Task: estimate the PBEsol on HSE06 geometries result for the N–N complex (N_O–N_O) in α-Al2O3 (charge -1, spin 1/2, about C1 symmetry, nucleus: Al with 5 O at 1.87 to 1.98 Å and 1 N at 1.88 Å, 1.88 Å from the atom with the most spin).
Answer: ²⁷Al quadrupolar coupling constant -6.58 MHz and atomic spin population (Voronoi partitioning) 0.006 electrons

Q: What does PBEsol on HSE06 geometries give for Al-site As (As_Al) in AlN (charge +1, spin 1/2, about Cs symmetry, nucleus: Al with 4 N at 1.88 to 1.90 Å, 7.71 Å from the atom with the most spin, mean of 2 alike) (remark: this charge is never the stable one)?
A: The ²⁷Al quadrupolar coupling constant is 1.70 MHz and the atomic spin population (Voronoi partitioning) is 0.002 electrons.